Simulation summary

* tetragonal Ga5GdIr [P4/mmm, No. 123]: r²SCAN formation energy -0.59 eV per atom
* Ba2GeP2 [P21/c]: r2SCAN+rVV10 lattice thermal conductivity along a at 300 K by the Boltzmann equation in r2SCAN 2.15 W/(m K), lattice thermal conductivity along b at 300 K by the Boltzmann equation in r2SCAN 2.26 W/(m K), lattice thermal conductivity along c at 300 K by the Boltzmann equation in r2SCAN 2.39 W/(m K), free path beyond which half of the heat is carried at 300 K by the Boltzmann equation in r2SCAN 41.0 nm, mean lattice thermal conductivity with one isotope of each element at 300 K by the Boltzmann equation in r2SCAN 2.28 W/(m K), share of the heat-carrying phonons' scattering that is by four-phonon collisions at 300 K by the Boltzmann equation in r2SCAN 5.3 %
* orthorhombic C4NbZr3 [Cmmm, No. 65], spin-orbit: if heavy: r²SCAN phonon-limited resistivity at 300 K along the best direction 18.53 μΩ cm, ratio of the highest to the lowest resistivity by direction 1.13, phonon-limited resistivity at 77 K by Ziman's formula in r2SCAN, with any correction for spin-orbit coupling 1.67 μΩ cm, rise of the phonon-limited resistivity with temperature at 300 K in r2SCAN, with any correction for spin-orbit coupling 0.466 % per K, Drude lifetime of the electrons at 300 K in r2SCAN, with any correction for spin-orbit coupling 9.6 fs, plasma energy in r2SCAN, with any correction for spin-orbit coupling 5.05 eV
* Ti4Al2CO [P-3m1]: r²SCAN bulk modulus 155 GPa
* monoclinic ClCoSe [C2/m, No. 12], gap: G0W0, wavelength: 193, thickness: 500: an independent-particle absorption spectrum (r2SCAN+rVV10, shifted to G0W0's gap) calculated height of the onset of absorption above the band gap 0.11 eV, refractive index at 193 nm 1.57, birefringence at 193 nm 0.375
* orthorhombic PtSi [Pnma], (210) surface: r²SCAN surface energy 1.32 J/m²
* rhombohedral Ba2LaO6Sb [R-3, No. 148]: r²SCAN electronic permittivity by r2SCAN 4.01
* monoclinic FeSb4 [C2/m, No. 12], without spin polarization: r²SCAN formation energy 0.12 eV per atom
* In2F3 [C2/m]: r2SCAN+rVV10 shear modulus 19 GPa, Young's modulus 48 GPa
* Nb2GaC MAX phase [P63/mmc]: r2SCAN, at 300 K with vibrations volume at 300 K with vibrations by r2SCAN 14.57 Å³ per atom
* orthorhombic CaCr2O4 [Pnma, No. 62]: HSE06 calculated band gap 4.68 eV
* tetragonal Ca3SnTe4 [P4/mmm, No. 123]: a model fitted to full electron-phonon transport (PBEsol, on bands fitted to HSE06's, with spin-orbit coupling) best power factor with holes, as a mean over directions, by a model fitted to full matrix elements 13 μW/(cm K²), best power factor with electrons, as a mean over directions, by a model fitted to full matrix elements 6.8 μW/(cm K²)
* orthorhombic Se2TeY2 [Immm, No. 71]: rev-vdW-DF2 density 4.89 g/cm³, energy above competing phases 30 meV/atom
* tetragonal Be2CaN2 [I4/mcm, No. 140], (103) surface plane: r2SCAN+rVV10 surface energy 1.45 J/m²
* λ-BNdO3: the Bethe-Salpeter equation (on r2SCAN's bands) binding energy of the lowest singlet exciton by the Bethe-Salpeter equation 0.776 eV, height of the lowest singlet exciton above the lowest triplet 50.0 meV, best-polarised oscillator strength of the first bright exciton 1.4 per nm³, total oscillator strength of the first bright exciton 0.45 per nm³, separation of the lowest singlet from the first that isn't dark 9 meV, height of the first bright exciton above the lowest singlet 9 meV
* hexagonal ordered Hf0.125Zr0.875 [P-6m2, No. 187]: linear response in r2SCAN electron-phonon coupling λ 0.50